formula & case & theory & remark & result \\
\hline
gaseous Ga(OCH3)3 & - & ωB97M-V//r²SCAN+rVV10 & only r2SCAN+rVV10 has a lab check's verdict & dimerization energy per dimer, negative if bound -2.17 eV \\
a single Mo adatom on two layers of pseudomorphic Cu on Ir(111) & - & RPBE & the same calculation in r2SCAN+rVV10 missed its lab check on metal adatoms; the adatom is metastable, as it's lower once it enters or rearranges the surface; functionals disagree on its spin; the added element's arrangement is assumed & adatom adsorption energy, E$_{ads}$ = E(slab+atom) − E(slab) − E(atom) -1.984 eV \\
clean Ru(0001) & bis(ethylcyclopentadienyl)ruthenium adsorbed on a full inhibitor layer of hexafluoroacetylacetone (enol) (bound by Hhfac → C5HO2F6* + ½ H2; 2.5 per nm²), less one molecule per cell,, lateral cell area: 1.57 nm² & transition-state theory on rev-vdW-DF2//r²SCAN+rVV10 & not checked against measurements; with estimated vibrations & Arrhenius activation energy E$_{a}$,des for desorption of the intact molecule, T = 250 °C 1.22 eV; log10 of the rate coefficient for molecular desorption in s⁻¹ at 150 °C 3.9; log10 of the rate coefficient for molecular desorption in s⁻¹ at 250 °C 6.8; log10 of the rate coefficient for molecular desorption in s⁻¹ at 350 °C 8.6 \\
amorphous Ta$_{2}$O$_{5}$ with 4.7 OH/nm² & reaction [C6H5N]H* + Ru(EtCp)2 → [C6H5N]Ru(EtCp)* + EtCpH (Ru(EtCp)2 = bis(ethylcyclopentadienyl)ruthenium) at a full inhibitor layer of aniline (bound by aniline + OH* → C6H6N* + H2O; 3.9 per nm²), surface cell area 1.27 nm², p = 10 Pa & transition-state theory on optB88-vdW//r²SCAN+rVV10 & not checked against measurements; a higher saddle may lie on the way; a spectator ligand has slipped on or left its metal; an unconfirmed saddle; one patch of a glass that a learned potential made; the separated products may be too high; the slab has a lower form; with estimated vibrations & log10 of the net rate per site in s⁻¹ at 150 °C, ignoring competing reactions -35.6; log10 of the net rate per site in s⁻¹ at 250 °C, ignoring competing reactions -29.3; log10 of the net rate per site in s⁻¹ at 350 °C, ignoring competing reactions -24.9 \\
gas-phase reaction NbEt5 → NbEt4 + Et & - & a collision-limit estimate on r²SCAN-D4//PBE0-D3(BJ) & not checked against measurements & upper limit of log10 k∞ (k∞ in s⁻¹) at 200 °C 3.4; upper limit of log10 k∞ (k∞ in s⁻¹) at 300 °C 6.6; upper limit of log10 k∞ (k∞ in s⁻¹) at 400 °C 8.7 \\
reaction MoOCl3(g) + Al(CH3)3(g) → Mo(s) + AlCl3(g) + CO(g) + 1/2 H2(g) + 2 CH4(g) & - & r²SCAN+rVV10//rev-vdW-DF2 & this method missed its lab check, putting depositions too far uphill & reaction energy (electronic) -1.76 eV; ΔG$_{rxn}$ (200 °C, each gas at 1 bar) -2.99 eV; ΔG$_{rxn}$ (300 °C, each gas at 1 bar) -3.21 eV; ΔG$_{rxn}$ (400 °C, each gas at 1 bar) -3.44 eV \\
first transition state in the aqueous cleavage of the Ge-Ge bond of Ge(GeH3)F2-GeH3 (a cluster model of germanium) by water & 3 further explicit waters, in pure water, direct path with no adduct; at this point: Ge-O forms, Ge-Ge breaks and H transfer & ωB97M-V/SMD//B3LYP-D4 & - & Ge-Ge Wiberg bond order (bond to the leaving group) 0.09; IAO charge on the central Ge atom 1.40 e; leaving-germanium IAO charge -0.37 e; Wiberg index for the partially formed Ge-O bond 0.75 \\
t-HfO$_{2}$:Ca (P42/nmc) with 3.12% Ca on the cation sublattice and 1.56% charge-compensating V_O on the O sublattice & coherent with the (111) plane of the polar phase at 0% biaxial strain, in its own most stable orientation, one SQS supercell (Hf$_{31}$CaO$_{63}$) & r²SCAN+rVV10 & this method missed its lab check; the tetragonal cell is distorted, and is tetragonal only on average; linear only in small fields & mean strain-clamped static permittivity, electronic plus ionic 36.8; zero-frequency out-of-plane permittivity, strain-clamped, with the fourfold axis roughly 55° from the film normal 34.7; ε$_{min}$^S (static, smallest principal value) 20.8; intermediate principal static dielectric constant (strain-clamped) 40.4; largest eigenvalue of the static dielectric tensor at fixed strain 49.3 \\
the gas-phase reaction In(OEt)3 + H2S → In(OEt)2(SH) + EtOH & - & ωB97M(2)//PBE0-D3(BJ) & not checked against measurements & reaction enthalpy at 298 K -58.6 kJ mol⁻¹ \\
a-InGaZnO$_{4}$ & O atom (neighbours Ga at 1.87 Å (which has 4 O), Ga at 1.92 Å (3 O), In at 2.32 Å (6 O); 2.63 Å from the defect) at interstitial H (charge -1; as H on metal; nearest metals Ga at 1.6 Å, Zn at 2.0 Å, Ga at 2.8 Å, In at 3.0 Å and Ga at 3.3 Å) & DFT-r2SCAN & not checked against measurements; a learned potential made the glass; usually not the lowest form at this charge; includes a lasting rearrangement of the glass; without the cell's charged background, about 0.2 eV higher per unit of positive charge; with the core hole its sign may differ & O 1s XPS binding energy shift (initial-state approximation) referenced to the mean of all O sites in the defect-free film 0.58 eV; defect-induced initial-state shift in the O 1s binding energy of the same atom 0.52 eV \\
amorphous SiO$_{2}$ with a surface OH density of 4.1 nm⁻² & etch step (*O)SiF3 + H2O(g) + H2O(g) → *OH + H2O(g) + SiF3(OH)(g) (H2O breaking the last Si-O back bond, with a second H2O as the proton's relay; once the site has reacted with 2 HF), Si center with bond distances of 1.56, 1.57 and 1.57 Å to F and 1.60 Å to O before reaction, 1.60 Å bond cleaved, 1.45 nm² simulation cell & HSE06-D3(BJ)//r²SCAN+rVV10 with a ωB97M-V cluster correction & not checked against measurements; one patch of a glass that a learned potential made; one site of one small amorphous model; the surface is metastable, as it has a lower form & energy of co-adsorption of both molecules prior to reaction (exothermic negative) -1.21 eV; ΔE$_{rxn}$ with reactants and products at infinite separation 0.16 eV; relative energy of the adsorbed product state (separated reactants = 0) -0.73 eV; combined desorption energy of the two volatile products 0.89 eV \\
In-Zn-O in the amorphous phase (In:Zn at. ratio 1:1) & O atom (neighbours Zn at 2.00 Å (which has 4 O), Zn at 2.02 Å (4 O), Zn at 2.09 Å (4 O), In at 2.20 Å (6 O); 3.44 Å from the defect) at an O vacancy (charge 0; the missing O was bonded to 1 In and 3 Zn; nearest metals In at 1.7 Å, Zn at 1.7 Å, Zn at 1.7 Å, Zn at 2.6 Å and Zn at 3.3 Å), spectrum broadened by 1 eV, photon energies calibrated using the experimental ZnO peak & r²SCAN with a full core hole & not checked against measurements; a learned potential made the glass & O K-edge absorption cross section at the 1st of 3 peaks 0.99 Mb; O K-edge XAS intensity at the top of peak 2 of 3 (as a cross section) 0.81 Mb; O K-edge XANES peak cross-section (peak 3 of 3) 0.75 Mb \\